Simulation summary

Task: estimate the LC-ωPBE result for AsF5Ge in P1, No. 1.
Answer: calculated band gap 10.60 eV

Q: What does SOGGA11 give for BiTe3Y4 in Cmmm, No. 65?
A: The calculated band gap is 0.00 eV.

Q: What does PBEsol+DMFT give for Ni2Pd2Zn3 in R-3m, No. 166?
A: The calculated band gap is 0.00 eV.

Q: What does HSEsol give for a sheet of V2MoTe6 in C2/m (2 layers)?
A: The calculated band gap is 0.00 eV.

Q: What does optB86b-vdW give for a (100)-oriented film of Co2NiW (~9 Å slab cut parallel to the {110} planes of the tetragonal parent structure)?
A: The calculated band gap is 0.00 eV.

Q: What does r²SCAN+rVV10 give for a (0 0 1) slab of CoPSe in Pbca, No. 61 (thickness t = 11.1 Å)?
A: The calculated band gap is 0.50 eV.

Task: estimate the HSE result for a (1 1 0) slab of ordered In0.5Ga0.5As0.5Sb0.5 in P2221, No. 17 (thickness t = 4.3 Å).
Answer: calculated band gap 1.81 eV

Task: estimate the HSE result for the (100) surface of PtSiS in Pca21 (8.6 Å film) (remark: doubtful).
Answer: calculated band gap 0.62 eV

Task: estimate the GGA-PBEsol result for a (11-20) slab of HgS3Zn2 in R3m, No. 160 (thickness t = 5.8 Å).
Answer: calculated band gap 1.97 eV

Task: estimate the optPBE-vdW result for Ta3Ge2 in P4/mbm.
Answer: calculated band gap 0.00 eV

Q: What does GGA-PBEsol give for a (1 1 0) slab of LiMgPtSb in F-43m, No. 216 (thickness t = 4.6 Å)?
A: The calculated band gap is 0.00 eV.

Task: estimate the HSE12s result for a (1 1 0) slab of CuMnPt3 in Cmcm, No. 63 (thickness t = 7.6 Å) (remark: not the ground state).
Answer: calculated band gap 0.00 eV